First-principles data

Task: estimate the rev-vdW-DF2 result for CoCp2 adsorbed on bare Al(111) (coverage 0.91 per nm², intact) (remark: the same calculation in r2SCAN+rVV10 missed its lab check).
Answer: adsorption energy (negative if bound) -0.81 eV

Task: estimate the r²SCAN+rVV10 result for the O2/IrO2(110) adsorption system with a bare substrate (undissociated, 0.83 molecules/nm²) (remark: this method missed its lab check; the program warned about an electronic state; the thin slab distorts).
Answer: adsorption energy (negative if bound) -1.99 eV

Q: What does rev-vdW-DF2 give for CH3F adsorbed at the Si-terminated ZrSi2(021) surface, indexed with c < a < b (remark: this method missed its lab check)?
A: The adsorption energy (negative if bound) is -0.30 eV and the formation energy (against CH4(g), HF(g) and H2(g)) is 0.81 eV.

Task: estimate the RPBE//rev-vdW-DF2 result for Ni(EtCp)2 adsorbed on Ni/Si-terminated NiSi(111) precovered with 7.8 Ni per nm² (1.54 nm² cell) (remark: the same calculation in rev-vdW-DF2 missed its lab check on clean surfaces; an adsorbate's ring lies on the surface, and has nearly left its metal).
Answer: adsorption energy (negative if bound) -0.06 eV

Task: estimate the r²SCAN+rVV10 result for perfluorobutadiene adsorbate on clean Ta(110) (undissociated, 0.81 molecules/nm²) (remark: this method missed its lab check; at best metastable, as a reacted form is lower in r2SCAN+rVV10).
Answer: adsorption energy (negative if bound) -0.55 eV

Q: What does r²SCAN+rVV10//rev-vdW-DF2 give for Al(C2H5)2(hfac) adsorbed on Al/Cu-terminated η2-CuAl(001) (axes b < c < a) (hfac: hexafluoroacetylacetonate) (remark: the same calculation in rev-vdW-DF2 missed its lab check)?
A: The adsorption energy (negative if bound) is -3.13 eV and the formation energy (against Al(s), CH4(g), H2O(g), HF(g) and H2(g)) is 8.60 eV.

Task: estimate the RPBE-D3//r²SCAN+rVV10 result for Ru(EtCp)2 adsorbed on bare anatase TiO2(101) (undissociated, 0.52 molecules/nm²) (remark: not checked against measurements; the gap nearly closes, so it's sensitive to the cell and method).
Answer: adsorption energy (negative if bound) -1.03 eV

Q: What does r²SCAN+rVV10 give for MgCp2 adsorbed on bare Ti(0001) (coverage 0.84 per nm², intact) (remark: this method missed its lab check; the slab's magnetism is unchecked; the slab's magnetism is probably much exaggerated; at best metastable, as a reacted form is lower in r2SCAN+rVV10)?
A: The adsorption energy (negative if bound) is -3.12 eV.